Simulation summary

| compound | symmetry | functional | minimum plasma frequency over all directions [eV] | maximum plasma frequency over all directions [eV] | ω$_p$ (E ∥ a) [eV] | b-axis plasma energy ħω_p [eV] | ω$_p$ (E ∥ c) [eV] | rms Fermi velocity [10⁵ m/s] |
|---|---|---|---|---|---|---|---|---|
| CoHoSi$_2$ | Cmcm, #63 | r²SCAN | 2.74 | 5.85 | 5.04 | 2.74 | 5.85 | 5.62 |
| Bi$_5$Sn$_2$Ba$_4$ | P2/m, #10 | r2SCAN+rVV10 | 2.31 | 4.02 | 3.73 | 2.31 | 4.02 | 6.04 |
| Ag$_2$TeS$_2$ | C2/m, #12 | r2SCAN+rVV10 | 1.83 | 3.02 | 1.83 | 2.89 | 2.98 | 5.51 |
| MgZr5N6 | C2/m | r2SCAN+rVV10 | 4.59 | 6.41 | 5.05 | 5.61 | 5.49 | 7.35 |